TaAs (space group I4_1md, #109), unsupported (001) film with a thickness of 1.17 nm, made, 8 atomic layers, unlike faces with the top one Ta-terminated, with 8.4 H atoms/nm² adsorbed in an ordered layer on the top face, 300 K, current along the more conductive in-plane <100> axis
functional: DFT (r2SCAN)
remark: not checked against measurements
ballistic conductance per unit width at E − EF = -0.2 eV: 8.40 G₀/nm
ballistic conductance per unit width at E − EF = -0.1 eV: 8.01 G₀/nm
ballistic conductance per unit width at E − EF = +0.1 eV: 5.44 G₀/nm
ballistic conductance per unit width at E − EF = +0.2 eV: 4.72 G₀/nm

Al2Au (space group Fm-3m, #225), unsupported (110) film with a thickness of 1.7 nm, made, 8 atomic layers, 300 K, current along [001]
functional: PBEsol on rescaled r²SCAN geometries
remark: not checked against measurements
ballistic conductance per unit width at E − EF = -0.2 eV: 14.1 G₀/nm
ballistic conductance per unit width at E − EF = -0.1 eV: 14.3 G₀/nm
ballistic conductance per unit width at E − EF = +0.1 eV: 14.0 G₀/nm
ballistic conductance per unit width at E − EF = +0.2 eV: 13.2 G₀/nm

NbP (space group I4_1md, #109), unsupported (112) film with a thickness of 0.66 nm, made, 6 atomic layers, unlike faces with the top one Nb-terminated, with 3.4 N atoms/nm² adsorbed in an ordered layer on the top face, 300 K, current along [11-1]
functional: DFT (r2SCAN)
remark: not checked against measurements; magnetic here, unlike the bulk, perhaps spuriously; functionals differ widely on its moments
width-normalized ballistic conductance: 1.95 G₀/nm
ballistic electrical conductance divided by cross-section area: 0.230 ×10¹⁵ S/m²
area-normalized ballistic conductance relative to bulk: 6.50
(σ/τ)/(σ/τ)_bulk at equal constant τ: 3.62
max(Gup, G_down)/G_total in the ballistic limit: 57 %
G_bal/G_bal,clean along the same crystal direction: 1.51

Al3Os2 (space group I4/mmm, #139), unsupported (001) film with a thickness of 2.12 nm, made, 15 atomic layers, both faces Al-terminated and cut 1.26 Å above the next Os layer, 300 K, current along [010]
functional: DFT (r2SCAN)
remark: not checked against measurements
ballistic conductance per unit width at E − EF = -0.2 eV: 18.3 G₀/nm
ballistic conductance per unit width at E − EF = -0.1 eV: 15.8 G₀/nm
ballistic conductance per unit width at E − EF = +0.1 eV: 12.8 G₀/nm
ballistic conductance per unit width at E − EF = +0.2 eV: 11.9 G₀/nm